compound  space group  case  theory  minimum optical phonon frequency ω_min at the Γ point (imaginary modes negative) [cm^-1]
hexagonal ordered Si0.5Ge0.5  P-6m2, hexagonal  (10-10) in-plane biaxial strain of -1.5%, no out-of-plane cell relaxation  DFT (PBEsol)  57.64